DFT results

With LDA, we obtain for triclinic ordered Cs0.5Rb0.5Hg [P-1, triclinic] (remark: doubtful: it includes the strain energy of another functional's geometry) a mixing enthalpy with respect to P-1 CsHg and P-1 RbHg of 1.220 meV/atom.
With r²SCAN, we obtain for a neutral Fe vacancy in Sc2FePt [Fm-3m] (32-atom cell) an average displacement of first-nearest-neighbor atoms away from the defect site of -0.001 Å and a maximum host-atom displacement Δr_max of 0.012 Å.
With HSE06, we obtain for TiNb7 [I4/mmm] a density of electronic states g(E) within roughly 0.2 eV on either side of the Fermi level of 1.293 states/eV per atom.
With PBEsol, we obtain for a (10-11) slab of V7Co6 (roughly 8 Å in thickness, outermost Co sites occupied by Ni) (remark: doubtful: the cells may differ in a second way, such as a distortion that only some of them made, so their differences needn't come from the stated change) a density of electronic states g(E) within roughly 0.2 eV on either side of the Fermi level of 1.369 states/eV per atom, a spin polarisation in the vicinity of the Fermi level of -6.56 % and a largest on-site spin moment of 1.145 μ_B.
Calculations on an isolated sheet of monoclinic HfNb2Te6 [C2/m, monoclinic] (1 monolayer) with r2SCAN+rVV10 yield a work function φ of 4.89 eV.
With r²SCAN, we obtain for Cr_W in tetragonal WCo2Al [P4/mmm, tetragonal] (1 of 8 replaced) a density of electronic states g(E) within roughly 0.4 eV on either side of the Fermi level of 0.515 states/eV per atom.
Calculations on monoclinic NbMo5 (010) [C2/m, monoclinic] (thickness t = 8.9 Å) with HSE03 yield a work function φ of 4.59 eV.
Calculations on v_Ta^0 in cubic TaVRuAl [F-43m, cubic] (supercell of 32 atoms) with r²SCAN (remark: doubtful: the moment doesn't fit the electron count, so bands are partly filled on this k-mesh) yield a total magnetic moment per cell of 19.17 μ_B and a largest on-site spin moment of 2.198 μ_B.
With r²SCAN, we obtain for an isolated sheet of monoclinic ZrVSnSe6 [Cm, monoclinic] (2 monolayers) a net magnetic moment μ of 0.12 μ_B/atom.
With PBEsol, we obtain for monoclinic CoRuP2 (001) [P21/m, monoclinic] (thickness t = 11.5 Å) (remark: doubtful) a density of electronic states g(E) within roughly 0.2 eV on either side of the Fermi level of 0.534 states/eV per atom.
With vdW-DF, we obtain for tetragonal ScFeGe (100) [I4/mmm, tetragonal] (thickness t = 7.8 Å) a computed electronic band gap of 0.00 eV.
With r2SCAN+rVV10, we obtain for Al_Pb in monoclinic PbGeI4 [C2/m, monoclinic] (16.7% Al substitution) a computed widest gap in the density of states around EF of 1.345 eV and a computed highest occupied to lowest unoccupied eigenvalue gap of 0.579 eV.
With HSE06, we obtain for Mg_Al in B20 PtAl [P213, cubic] (12.5% Mg substitution) a density of electronic states g(E) within roughly 0.4 eV on either side of the Fermi level of 0.285 states/eV per atom.
Calculations on an isolated sheet of monoclinic Zr3TaSe7Te [Cm, monoclinic] (2 monolayers) with r2SCAN+rVV10 yield a work function φ of 5.10 eV.
Calculations on Co4NiSi10 [I4/mmm] with SevenNet-l3i5 (machine-learned potential) yield a stiffness matrix element C44 of 54.43 GPa and a Poisson's ratio (Hill) of 0.405.
Calculations on the (10-10) surface of ScAgSe2 [P-3m1] (16.7 Å film) with PBEsol yield an electron affinity (EA) of 4.76 eV.
Calculations on rhombohedral CaHf4S8 [R-3m, rhombohedral] with HSE06 yield a density of electronic states g(E) within roughly 0.4 eV on either side of the Fermi level of 0.276 states/eV per atom.
Calculations on Li3SbO4 [P2/c] with PBEsol yield an effective mass of electrons of 0.55 m_e.
Calculations on Mg3AuAg2 [P4/mmm] with PET-OMAD-S (machine-learned potential) yield a formation energy from the elements of -0.36 eV atom⁻¹.
Calculations on orthorhombic YScIr (001) [Pnma, orthorhombic] (thickness t = 17.1 Å) with HSEsol yield a work function φ of 3.01 eV.
Calculations on a neutral Pt vacancy in YbPtSb [F-43m] (24-atom cell) with HSE06 yield a density of electronic states g(E) within roughly 0.4 eV on either side of the Fermi level of 0.961 states/eV per atom.
With PBEsol, we obtain for V_Ga^0 (site 2 of 2) in monoclinic ordered In0.5Ga0.5P [Cm, monoclinic] (32-site supercell, all Δμ = 0 relative to the elemental phases) a defect formation energy of 4.28 eV.
With r²SCAN, we obtain for V_Ga^0 (5-fold site) in tetragonal CaNiGa6 [P4/mmm, tetragonal] (supercell of 32 atoms) an average displacement of first-nearest-neighbor atoms away from the defect site of -0.168 Å and a maximum host-atom displacement Δr_max of 0.231 Å.
With SevenNet-0 (machine-learned potential), we obtain for tetragonal FeCo2Pt3Ni2 [P4mm, tetragonal] a polycrystalline shear modulus in the Voigt-Reuss-Hill approximation of 56.68 GPa, a polycrystalline Young's modulus (Hill) of 154.7 GPa, a stiffness matrix element C11 of 305.3 GPa, a stiffness matrix element C12 of 143.2 GPa, a stiffness matrix element C13 of 163.6 GPa and a stiffness matrix element C33 of 199.1 GPa.
With WC, we obtain for the (111) surface plane of cubic lithium hexahydridoplatinate(IV) [Fm-3m, cubic] (thickness t = 7.6 Å) an electron affinity (EA) of 2.87 eV.
With PBEsol+DMFT, we obtain for rhombohedral Zr3Nb3Au2 [R32, rhombohedral] a maximum dynamically screened moment of a d shell in the paramagnetic state of 0.121 μ_B, a max. d-shell μ_inst of 1.776 μ_B and a ratio of the quasiparticle effective mass to the band mass of 1.094.
With HSE06, we obtain for trigonal ordered In0.75Ga0.25P0.25As0.75 (11-20) [P3m1, trigonal] (thickness t = 10.5 Å) a ⟨dNN⟩ of 2.525 Å, a separation of the film's two opposite outermost atomic planes of 9.080 Å and a minimum nearest-neighbour distance of 2.411 Å.
Calculations on trigonal ordered Cs0.5K0.5S0.5Se0.5 [P3m1, trigonal] with r²SCAN yield an average volume per atom of 38.2 A^3/atom.
With HSE06+D3(BJ), we obtain for an isolated sheet of monoclinic ordered GaSe0.5S0.5 [Pm, monoclinic] (1 monolayer) a computed lowest direct bandgap of 3.191 eV.
With PBEsol+D3(BJ), we obtain for V_Rb^0 in tetragonal RbPb2Br5 [I4/mcm, tetragonal] (32-site supercell, all Δμ = 0 relative to the elemental phases) (remark: doubtful: it includes the strain energy of another functional's geometry) a defect formation energy of 5.45 eV.
With r²SCAN, we obtain for In_i^0 in trigonal Co2In3 [P-3m1, trigonal] (supercell size: 30 atoms, chemical potential limit: In-rich) a defect formation energy of 1.70 eV.
Calculations on the (10-11) surface of Hf2CN4 [P-3m1] (14.2 Å film) with WC yield an E_vac − E_VBM of 5.63 eV.